Computed values

Q: What does r2SCAN give for Cd substituting for Mo in β-MoSi2 (P6222) (1 in 9)?
A: The cell parameter a is 4.645 Å, the c is 6.611 Å, the average of the 10 shortest interatomic distances from the doping site is 2.723 Å and the change in cell volume per atom is 3.202 %.

Q: What does r2SCAN give for a Bi atom occupying a W lattice site (Bi_W) in Nb4WC2N3 (P-6m2) (1-in-4 replacement)?
A: The cell parameter a is 3.003 Å, the c is 14.38 Å, the average of the 6 shortest interatomic distances from the doping site is 2.386 Å and the change in cell volume per atom is 2.482 %.

Q: What does r2SCAN give for a Ni atom occupying a Rh lattice site (Ni_Rh) (site 1 of 2) in V5Rh4Pd (P4/mmm) (25% Ni doping)?
A: The cell parameter a is 2.674 Å, the c is 18.45 Å, the average of the 12 shortest interatomic distances from the doping site is 2.603 Å and the change in cell volume per atom is -2.314 %.

Q: What does HSE06 give for Sn6SiO8 (I-4m2)?
A: The cell parameter a is 7.339 Å and the c is 10.38 Å.

Q: What does PBEsol give for Pd2Te3 (R-3c)?
A: The cell parameter a is 7.126 Å, the c is 16.15 Å, the density is 8.355 g/cm3, the nearest-neighbor distance averaged over all atoms is 2.694 Å and the shortest nearest-neighbor distance is 2.694 Å.

Q: What does r2SCAN give for an Al atom occupying a Sn lattice site (Al_Sn) (next to 4 Hf, 4 Nb and 1 Zr) in HfZrNb2Sn2 (I4mm) (1-in-10 replacement)?
A: The cell parameter a is 4.029 Å, the c is 15.43 Å, the average of the 9 shortest interatomic distances from the doping site is 2.828 Å and the change in cell volume per atom is -0.917 %.

Q: What does r2SCAN give for an As atom occupying a W lattice site (As_W) in delta-WN (1-in-18 replacement)?
A: The cell parameter a is 2.859 Å, the c is 2.910 Å, the average of the 6 shortest interatomic distances from the doping site is 2.342 Å and the change in cell volume per atom is 1.153 %.

Task: estimate the PBEsol result for a Sb atom occupying a Ge lattice site (Sb_Ge) (site 1 of 2) in UCo2Ge2 (Cmmm) (1-in-12 replacement).
Answer: cell parameter a 5.674 Å, lattice parameter b 5.663 Å, c 9.592 Å, average of the 5 shortest interatomic distances from the doping site 2.481 Å and change in cell volume per atom 1.805 %